Computed values

crystal & space group & system & theory & remark & result \\
\hline
InP & - & boron–hydrogen complex ($\mathrm{B_{In}}$–$\mathrm{H_{i}}$), charge 0, spin 1/2, about C3v symmetry, nucleus: P with 4 In at 2.55 to 2.56 Å, 4.02 Å from the atom with the most spin, mean of 3 alike & r2SCAN on HSE06 geometries & this charge is never the stable one & Voronoi atomic spin population ρ 0.025 electrons \\
Si$_{2}$N$_{2}$O & Cmc2$_{1}$, orthorhombic & vanadium replacing silicon, charge -1, spin 1, about C1 symmetry, nucleus: Si with 1 O at 1.64 Å and 3 N at 1.67 to 1.74 Å, 3.2 Å from the atom with the most spin & r2SCAN on HSE06 geometries & - & Voronoi atomic spin population ρ 0.010 electrons \\
HfZrO4 & Pc & Al on Hf's site next to interstitial H, polar orthorhombic phase, Hf and Zr in alternate (001) planes, charge -1, spin 1/2, about C1 symmetry, nucleus: O with 2 Hf at 2.13 to 2.26 Å and 2 Zr at 2.15 to 2.21 Å, 2.21 Å from the atom with the most spin & r2SCAN on HSE06 geometries & this charge is never the stable one & Voronoi atomic spin population ρ 0.061 electrons \\
alpha-Al2O3 & R-3c & Ir on Al's site, charge +1, spin 1/2, about C3 symmetry, nucleus: Ir with 6 O at 1.97 to 1.99 Å, part of the defect and with the most spin & DD-PBE0 on HSE06 geometries & - & Voronoi atomic spin population ρ 0.739 electrons \\
monoclinic HfO$_{2}$ & P2$_{1}$/c, monoclinic & carbon–zirconium complex ($\mathrm{C_{O}}$–$\mathrm{Zr_{Hf}}$), charge +1, spin 1/2, on the O site with 3 Hf at a mean 2.08 Å, about C1 symmetry, nucleus: Hf with 6 O at 2.07 to 2.25 Å and 1 C at 2.21 Å, 2.21 Å from the atom with the most spin & r2SCAN on HSE06 geometries & - & Voronoi atomic spin population ρ 0.014 electrons \\
baddeleyite (ZrO$_{2}$) & - & silver replacing zirconium, charge -2, spin 1/2, about C1 symmetry, nucleus: Zr with 7 O at 1.97 to 2.28 Å, 3.84 Å from the atom with the most spin & DD-PBE0 on HSE06 geometries & - & Voronoi atomic spin population ρ 0.008 electrons \\
hexagonal La$_{2}$O$_{3}$ & P$\bar{3}$m1, trigonal & vacancy–hydrogen complex ($\mathrm{V_{O}}$–$\mathrm{H_{i}}$), charge -3, spin 1, on the O site with 4 La at a mean 2.39 Å, about C3v symmetry, nucleus: La with 7 O at 2.36 to 2.87 Å and 1 H at 2.38 Å, 3.76 Å from the atom with the most spin & PBEsol on HSE06 geometries & not fully relaxed & Voronoi atomic spin population ρ 0.003 electrons \\
diamond cubic Si & Fd-3m & S on Si's site next to Sn on Si's site, charge +1, spin 1/2, about C3v symmetry, nucleus: Si with 4 Si at 2.35 to 2.37 Å, 3.76 Å from the atom with the most spin, mean of 6 alike & DD-PBE0 on HSE06 geometries & probably depends on the cell's size & Voronoi atomic spin population ρ 0.012 electrons \\
GaAs & - & magnesium–vacancy complex ($\mathrm{Mg_{Ga}}$–$\mathrm{V_{As}}$), charge +1, spin 1/2, about C3v symmetry, nucleus: Ga with 4 As at 2.45 to 2.46 Å, 7.8 Å from the atom with the most spin, mean of 6 alike & r2SCAN on HSE06 geometries & this charge is never the stable one; not fully relaxed & Voronoi atomic spin population ρ 0.002 electrons \\
GaN & - & rhenium replacing gallium, charge +2, spin 1, about C3v symmetry, nucleus: N with 4 Ga at 1.93 to 1.96 Å, 3.77 Å from the atom with the most spin, mean of 6 alike & r2SCAN on HSE06 geometries & - & Voronoi atomic spin population ρ 0.005 electrons \\
4H-SiC & P63mc & F on C's site next to vanadium (V, which isn't a vacancy) on Si's site, 4H polytype, charge +1, spin 3/2, on the hexagonal site of C and the quasi-cubic site of Si, about C1 symmetry, nucleus: Si with 3 C at 1.85 to 1.87 Å, 3.16 Å from the atom with the most spin & PBEsol on HSE06 geometries & this charge is never the stable one; a state with opposed spins is lower; the ground state is unsure & Voronoi atomic spin population ρ 0.364 electrons \\
beta-Si$_{3}$N$_{4}$ & - & aluminum–aluminum complex ($\mathrm{Al_{Si}}$–$\mathrm{Al_{Si}}$), charge -1, spin 1/2, about Cs symmetry, nucleus: Si with 4 N at 1.74 Å, 3.33 Å from the atom with the most spin, mean of 2 alike & PBEsol on HSE06 geometries & - & Voronoi atomic spin population ρ 0.001 electrons \\
AlN & - & beryllium–titanium complex ($\mathrm{Be_{Al}}$–$\mathrm{Ti_{Al}}$), charge -1, spin 1/2, about Cs symmetry, nucleus: Al with 4 N at 1.87 to 1.92 Å, 3.26 Å from the atom with the most spin, mean of 2 alike & DD-PBE0 on HSE06 geometries & - & Voronoi atomic spin population ρ 0.005 electrons \\
cubic diamond (C) & - & magnesium–tin complex ($\mathrm{Mg_{C}}$–$\mathrm{Sn_{C}}$), charge -1, spin 1/2, about C1 symmetry, nucleus: Mg with 9 C at 1.82 to 2.07 Å and 1 Sn at 2.30 Å, part of the defect, 1.82 Å from the atom with the most spin & HSE06 hybrid DFT & - & Voronoi atomic spin population ρ 0.016 electrons; s-orbital spin population in the atom's PAW sphere -0.001 electrons; d-orbital spin population in the atom's PAW sphere 0.014 electrons \\
β-Ga2O3 & C2/m & Se on O's site, charge +1, spin 1/2, on the O site with 3 Ga at a mean 1.91 Å, about C1 symmetry, nucleus: Se with 3 Ga at 2.32 to 2.51 Å and 1 O at 2.56 Å, part of the defect and with the most spin & PBEsol on HSE06 geometries & this charge is never the stable one & Voronoi atomic spin population ρ 0.476 electrons \\
zircon (ZrSiO$_{4}$) & - & fluorine–fluorine complex ($\mathrm{F_{O}}$–$\mathrm{F_{O}}$), charge +1, spin 1/2, about C2 symmetry, nucleus: O with 1 Si at 1.61 Å and 2 Zr at 2.14 to 2.20 Å, 2.14 Å from the atom with the most spin, mean of 2 alike & r2SCAN on HSE06 geometries & this charge is never the stable one & Voronoi atomic spin population ρ 0.044 electrons \\
cassiterite (SnO$_{2}$) & - & calcium replacing tin, charge 0, spin 1, about C2v symmetry, nucleus: Sn with 6 O at 2.06 to 2.07 Å, 3.63 Å from the atom with the most spin, mean of 2 alike & HSE06 hybrid DFT & - & Voronoi atomic spin population ρ 0.000 electrons \\
Ge & - & chromium interstitial defect, at the measured lattice, charge +1, spin 5/2, about Td symmetry, nucleus: Ge with 4 Ge at 2.45 to 2.51 Å and 1 Cr at 2.86 Å, 2.86 Å from the atom with the most spin, mean of 6 alike & PBEsol on HSE06 geometries & - & Voronoi atomic spin population ρ 0.056 electrons \\
α-quartz SiO2 & P3221 & Ge on Si's site next to interstitial Li, charge 0, spin 1/2, about C1 symmetry, nucleus: Si with 4 O at 1.61 to 1.63 Å, 3.3 Å from the atom with the most spin & r2SCAN on HSE06 geometries & this charge is never the stable one & Voronoi atomic spin population ρ 0.002 electrons \\
HfSiO4 & I41/amd & La on Hf's site next to interstitial H, charge +2, spin 1, about C1 symmetry, nucleus: Hf with 8 O at 2.03 to 2.30 Å, 2.09 Å from the atom with the most spin & r2SCAN on HSE06 geometries & the defect's images may have set the spin's place & Voronoi atomic spin population ρ -0.011 electrons \\